DFT results

compound, symmetry, case, theory, result
(110) Si-I surface, -, "5.8 Å film, hydrogen-capped", SCAN, ionization energy 5.06 eV
trigonal Ga2AlP2Sb, "P3m1, No. 156", -, r2SCAN, calculated E_gap (HOMO-LUMO) 0.000 eV
tetragonal Si2GeC, "P-4m2, No. 115", -, revPBE, "near-Fermi-level density of states (DOS, window half-width ≈ 0.4 eV) 0.185 states/eV per atom"
orthorhombic Ti2NbVN4, "Pmmm, No. 47", -, PBEsol, formation energy -1.57 eV atom⁻¹